Calculated properties

[PBE+D3(BJ)] AlB3N4 (Imm2), 0.5 GPa: distance from Al to its farthest first-shell neighbor = 1.695 Å, change in cell volume = -1.692 %
[r²SCAN] Ga4ScAlN6 (Cm), ε_[001] = -3.6%, uniaxial: distance from Al to its farthest first-shell neighbor = 1.923 Å, average strain perpendicular to the loading direction = 1.091 %
[PBEsol] CuAl4 (Ccce), at 7.5 GPa: distance from Al to its farthest first-shell neighbor = 2.986 Å, change in cell volume = -7.468 %
[r²SCAN] Al2B3N3P2 (Cm), 5 GPa: distance from Al to its farthest first-shell neighbor = 1.888 Å, change in cell volume = -2.443 %
[PBEsol] Ti2WAl5 (Pmm2), -2% biaxial strain in the (001) plane: distance from Al to its farthest first-shell neighbor = 2.943 Å, lattice strain perpendicular to the (001) planes = 1.961 %
[PBEsol] AlCu (P21/m), +2% biaxial strain in the (010) plane: distance from Al to its farthest first-shell neighbor = 2.977 Å, lattice strain perpendicular to the (010) planes = -1.716 %
[PBEsol] PtNiCu2Al4 (Pmmm), +1% biaxial strain in the (001) plane: distance from Al to its farthest first-shell neighbor = 3.043 Å, lattice strain perpendicular to the (001) planes = -1.453 %
[r²SCAN] V12AlSn3 (Pmmm), +0.75% isotropic strain within the (100) plane: distance from Al to its farthest first-shell neighbor = 2.725 Å, lattice strain perpendicular to the (100) planes = -0.938 %
[PBEsol] InAl3O6 (Cm), -0.75% biaxial strain in the (100) plane: distance from Al to its farthest first-shell neighbor = 2.045 Å, lattice strain perpendicular to the (100) planes = 0.918 %
[PBE] MgGaAlO4 (Imma), +2% isotropic strain within the (001) plane: distance from Al to its farthest first-shell neighbor = 1.981 Å, lattice strain perpendicular to the (001) planes = -2.310 %
[PBEsol] Al4PSb2As (Pmm2), 2 GPa: distance from Al to its farthest first-shell neighbor = 2.605 Å, change in cell volume = -2.874 %
[PBEsol] InAlGa2S6 (Cm), +1.5% uniaxial strain along [010]: distance from Al to its farthest first-shell neighbor = 2.524 Å, average strain perpendicular to the loading direction = -0.441 %
[PBE] GaAlAsSb (Pmm2), ε_[100] = +2%, uniaxial: distance from Al to its farthest first-shell neighbor = 2.655 Å, average strain perpendicular to the loading direction = -0.475 %
[PBE] ordered Ga0.75Al0.25N (Pm), -1% isotropic strain within the (001) plane: distance from Al to its farthest first-shell neighbor = 1.908 Å, lattice strain perpendicular to the (001) planes = 0.607 %
[PBEsol] AlTaO4 (Pbcn), -1% isotropic strain within the (001) plane: distance from Al to its farthest first-shell neighbor = 1.901 Å, lattice strain perpendicular to the (001) planes = 0.867 %
[PBEsol] Ag3Al5 (Amm2), ε_[001] = +0.75%, uniaxial: distance from Al to its farthest first-shell neighbor = 2.888 Å, average strain perpendicular to the loading direction = -0.287 %
[PBE] InAlAsN (Pmm2), -0.75% isotropic strain within the (001) plane: distance from Al to its farthest first-shell neighbor = 1.901 Å, lattice strain perpendicular to the (001) planes = 0.770 %
[PBEsol] TaCoAl (Cmmm): distance from Al to its farthest first-shell neighbor = 2.756 Å
[PBEsol] Al3AgSn (Cm), 2.5 GPa: distance from Al to its farthest first-shell neighbor = 3.214 Å, change in cell volume = -3.144 %
[r²SCAN] GaAlS3 (Cc), -1.5% biaxial strain in the (001) plane: distance from Al to its farthest first-shell neighbor = 2.303 Å, lattice strain perpendicular to the (001) planes = 0.533 %
[PBE] ordered AuGa0.5Al1.5 (Pmmm), 6 GPa: distance from Al to its farthest first-shell neighbor = 2.746 Å, change in cell volume = -6.387 %